DFT results

r2SCAN run on heavily Si-doped InAlP2 (P-4m2) with 6.25% substitution on the Al sublattice (6.8×10²⁰ cm⁻³), non-SOC calculation, ordered alloy host at its undoped r2SCAN lattice constants, periodic neutral impurity array (remark: not checked against measurements) finished: host-core-aligned shift of the valence band maximum (VBM) with doping = -0.029 eV, spectral weight retained by the valence band edge = 99 %, Si-projected weight of the valence-band edge = 0.3 %, ΔE_CBM (doped minus undoped, host cores aligned) = -0.050 eV, CBM spectral weight = 98 %, Si character of the CBM = 3.0 %
r2SCAN run on heavily selenium-doped 3C-SiC (F-43m) with 1.56% carbon-site substitution (7.6×10²⁰ cm⁻³), neutral dopants on a regular lattice, r2SCAN cell of the dopant-free crystal, SOC off (remark: not checked against measurements) finished: host-core-aligned shift of the valence band maximum (VBM) with doping = -0.039 eV, spectral weight retained by the valence band edge = 98 %, Se-projected weight of the valence-band edge = 0.9 %, ΔE_CBM (doped minus undoped, host cores aligned) = -0.119 eV, CBM spectral weight = 98 %, Se character of the CBM = 1.7 %